DFT results

With harmonic transition-state theory on optB88-vdW//rev-vdW-DF2, we obtain for SiHCl3* → SiHCl2* + Cl* over Si-terminated CoSi2(111) in the presence of 3.4 acetylacetonate (acac) per nm² (1.49 nm² cell, acac: acetylacetonate) (remark: the same calculation in rev-vdW-DF2 missed its lab check on clean surfaces' barriers; the layer has a lower arrangement that the search missed; the barrier may be too high, as the path starts above the reactants' lowest state; counts from the reactant's rearranged layer; the top may be too high, as its layer is in a higher form than the reactant's; the barrier may be too low, as DFT didn't follow the whole path) a log₁₀ of the reaction probability per gas-surface collision at 300 °C, without blocking by the layer of -14.8.
With harmonic transition-state theory on r2SCAN+rVV10//rev-vdW-DF2, we obtain for the reaction ScCp2Cl* → Sc(cyclo[CCHCHCHCH])CpCl* + H* on Al/Sc-terminated Al3Sc(111) precovered with 15.3 Al per nm² (2.03 nm² of surface per periodic cell) (remark: the same calculation in rev-vdW-DF2 missed its lab check on clean surfaces' barriers; the surface itself rearranges; may be too fast, as any rise to the separated fragments isn't counted) a reactive sticking coefficient at 300 °C (log10) of -2.4.
With harmonic transition-state theory on optB88-vdW//rev-vdW-DF2, we obtain for the dissociation of adsorbed CH3CH2I to adsorbed C2H5 and I on Ru(0001) with 2.5 preadsorbed acetylacetonate ligands per nm² (1.59 nm² cell, acac: acetylacetonate) (remark: the same calculation in rev-vdW-DF2 missed its lab check on clean surfaces' barriers; any barrier to entering the layer is left out) a log₁₀ of the reaction probability per gas-surface collision at 300 °C, without blocking by the layer of 0.0.
With harmonic transition-state theory on rev-vdW-DF2, we obtain for the reaction Rh(CH2CHCHCH2)(Cp)* → Rh(cyclo[CCHCHCHCH])(CH2CHCHCH2)* + H* on Rh(100) (remark: this method missed its lab check on barriers; it probably has a faster way to split) a reactive sticking coefficient at 300 °C (log10) of 0.0.